DFT results

Formula	Space group	System	Method	Remark	Result	expt.
rhombohedral W15O50P2	R-3	-	DFT-r2SCAN	without LO-TO splitting	highest phonon wavenumber at q = 0 (without LO–TO splitting) 1347 cm^-1	-
tetragonal Ga4Ba	I4/mmm	spin-orbit: if heavy	DFT-r2SCAN	-	r2SCAN resistivity of a square wire of width 8 nm at 300 K, including any spin-orbit correction 41.2 uOhm cm	-
cubic Pd20Pm3Ge6	Fm-3m	-	a learned potential, quasi-harmonic to first order, on a structure that the potential relaxed and DFT didn't	-	direction-averaged linear CTE at 300 K (MLIP) 11.5 10⁻⁶/K; mean αL (ML potential, 300–1000 K) 11.8 10⁻⁶/K; average Grüneisen parameter at 300 K from a machine-learning potential 2.21; constant-volume temperature derivative of pressure at 300 K from a machine-learned force field 5.38 MPa/K; linear thermal expansion coefficient along the a axis at 300 K from a machine-learning potential 11.5 10⁻⁶/K; b-axis CTE at 300 K (ML potential) 11.5 10⁻⁶/K	-
orthorhombic WTaC2	Imm2	-	DFT-r2SCAN	-	bulk modulus B 348 GPa	-
SrSbO3	R-3	(0001) surface	DFT-r2SCAN	-	surface energy σ 0.25 J/m2	-
hexagonal Ta3Bi2S6	P6_3/mcm	-	DFT-r2SCAN	-	magnetic moment 0.00 μB/atom	-
hexagonal Be3CaTeO7	P6_3mc	-	DFT-r2SCAN	without LO-TO splitting	highest phonon wavenumber at q = 0 (without LO–TO splitting) 1000 cm^-1	-
rhombohedral Cr3Na5O6	R-3m	wavelength: 633, thickness: 10	DFT-r2SCAN	-	CIELAB a* 24; b* component in CIE L*a*b* color space -11; chroma √(a*² + b*²) 26; α_sol (flat surface) 59 %; visible light transmittance of a film 10 nm thick 90 %; redness minus yellowness (a* − b*) 35	-
monoclinic In5CuK4Se10	Cc	-	r2SCAN, an upper bound	-	E_nonpolar − E_polar 11.4 meV atom⁻¹; polarization switching barrier 11.4 meV atom⁻¹	-
MgW6O12	R3	temperature: 300, grain: 50	Boltzmann equation in PET-MAD, on a structure that the potential relaxed and DFT didn't	-	wave-like tunneling fraction of κL at 300 K from the Boltzmann transport equation with a machine learning potential 1.54 %; MLIP-BTE ratio of four-phonon to total scattering for heat-conducting modes at T = 300 K 3.5 %; Λ50 at 300 K (phonon BTE, MLIP) 140.9 nm; κph(300 K) along a from Boltzmann transport with a machine-learned force field 7.37 W/mK; lattice thermal conductivity along the b axis at 300 K from the Boltzmann transport equation with a machine-learning potential 7.37 W/mK; c-axis lattice thermal conductivity at 300 K from the Boltzmann transport equation with a machine-learned potential 15.10 W/mK	-
Cs3AlO3	P21/c	temperature: 300	DFT-r2SCAN	-	c-axis lattice thermal conductivity at 300 K from the Boltzmann transport equation with r2SCAN 0.60 W/mK	-
Ti2PoO6	Pnma	-	DFT-HSE06	-	magnetic moment 0.00 μB/atom	-
trigonal SnGe2Te3	P3m1	-	r2SCAN+rVV10	without scattering by electrons	isotopically pure average lattice thermal conductivity at 300 K (r2SCAN, BTE) 1.40 W/mK; maximum directional lattice thermal conductivity at 300 K from the Boltzmann transport equation with r2SCAN 1.97 W/mK	-
trigonal MoV2	P-3m1	(11-20) facet	DFT-r2SCAN	-	surface energy σ 2.85 J/m2	-
cubic Fe4Ba3O12	Im-3m	-	DFT-r2SCAN	-	formation energy per atom -1.81 eV per atom	-
orthorhombic GaIrSi	Aea2	-	DFT-r2SCAN	-	crystal density 10.70 g/cm3; energy above the convex hull of competing phases -2 meV atom⁻¹; cohesive energy 5.46 eV per atom	-
orthorhombic AlGe2Si2As	Imm2	-	r2SCAN+rVV10	-	crystal density 3.87 g/cm3; cohesive energy 4.25 eV per atom	-
rhombohedral In4CdP4Se	R3m	(11-26) facet	r2SCAN+rVV10	-	surface energy σ 0.88 J/m2	-
monoclinic Mn7Co2N9	C2/m	-	DFT-r2SCAN	-	G 133 GPa; Young's modulus E 336 GPa	-
tetragonal Al2MgSe4	I-42m	-	r2SCAN+rVV10	-	formation energy per atom -1.13 eV per atom	-
orthorhombic CuSbTe2	Pnma	temperature: 300	Boltzmann equation in r2SCAN+rVV10	-	lattice thermal conductivity (κxx + κyy + κzz)/3 at 300 K (r2SCAN, BTE) 1.43 W/mK; lattice thermal conductivity along the least conductive direction at 300 K (BTE, r2SCAN) 0.81 W/mK; max-to-min anisotropy ratio of the phonon thermal conductivity at 300 K from r²SCAN BTE calculations 2.56; mean relative phonon linewidth at 300 K (BTE, r2SCAN) 2.74 %; coherence fraction κC/(κP + κC) at 300 K from r2SCAN BTE calculations 6.72 %	CuSbTe2 (phase not stated): thermal conductivity = 1.34 W/(m K)
monoclinic Y3CS	C2/m	spin-orbit: if heavy	linear response in r2SCAN	-	r2SCAN electron-phonon coupling constant λ including any spin-orbit correction 0.24	-
tetragonal CdBeGe2As4	I-4	-	DFT-r2SCAN	-	maximum directional lattice thermal conductivity at 300 K from the Boltzmann transport equation with r2SCAN 15.13 W/mK	-
monoclinic Nb2O3F3	C2/c	-	DFT-r2SCAN	-	volume per atom 15.6 Å^3/atom	-